{"compound": "NiWO4", "space_group": "Cmmm", "system": "no spin", "method": "LDA", "remark": "doubtful", "electronic density of states near the Fermi level (within about 0.4 eV) [states/eV per atom]": 0.577}
{"compound": "SrBiNO2", "space_group": "I4/mcm", "method": "GGA-PBEsol", "remark": "doubtful", "electronic density of states near the Fermi level (within about 0.4 eV) [states/eV per atom]": 0.342}
{"compound": "V₃Ti₂Ge₃", "space_group": "P6₃/mcm", "method": "GGA-PBE", "electronic density of states near the Fermi level (within about 0.4 eV) [states/eV per atom]": 0.884, "near-E_F spin polarization [%]": 12.13, "largest on-site spin moment [μ_B]": 0.753}
{"compound": "Co₃NiSi₈", "space_group": "R-3m", "system": "+1% [11-20] uniaxial strain", "method": "GGA-PBE", "electronic density of states near the Fermi level (within about 0.4 eV) [states/eV per atom]": 0.280, "E_strain [meV/atom]": 0.753, "tension-positive uniaxial stress [GPa]": 1.941}
{"compound": "Ga₃Al₃N₅Sb", "space_group": "Cm", "method": "GGA-PBEsol", "remark": "doubtful", "electronic density of states near the Fermi level (within about 0.4 eV) [states/eV per atom]": 0.119}
{"compound": "W₃AlC₂", "space_group": "P6₃/mmc", "method": "r²SCAN", "electronic density of states near the Fermi level (within about 0.4 eV) [states/eV per atom]": 0.656}
{"compound": "AgMn₄O₈", "space_group": "R-3m", "system": "ε = +2.4% along [11-20], all other strain components zero", "method": "GGA-PBEsol", "remark": "doubtful", "electronic density of states near the Fermi level (within about 0.4 eV) [states/eV per atom]": 0.338, "near-E_F spin polarization [%]": -92.82}
{"compound": "SnC₈Si", "space_group": "P1", "method": "rev-vdW-DF2", "electronic density of states near the Fermi level (within about 0.4 eV) [states/eV per atom]": 0.071}